Compound  System  Method  Remark  Isotropic component of the ¹⁷O hyperfine tensor [MHz]  Principal value of A(¹⁷O) with the smallest magnitude [MHz]  Intermediate-magnitude principal value of the ¹⁷O hyperfine tensor [MHz]  Largest-magnitude principal value of the ¹⁷O hyperfine tensor [MHz]
InGaZnO$_4$ (amorphous, low density, 5.53 g/cm³)  O atom (neighbours Ga at 1.81 Å (which has 4 O), Zn at 1.90 Å (4 O), Zn at 1.93 Å (4 O); 3.65 Å from the defect) at an O vacancy holding one H (charge 0; as H on metal; the missing O was bonded to 1 In, 2 Ga and 1 Zn; nearest metals Ga at 1.8 Å, In at 2.5 Å, Ga at 2.6 Å, Zn at 2.6 Å and Zn at 3.3 Å)  r2SCAN meta-GGA  not checked against measurements; a learned potential made the glass; it may ionize in a larger cell; this form is never the stable one in HSE06  -60.4  -50.5  -50.7  -80.0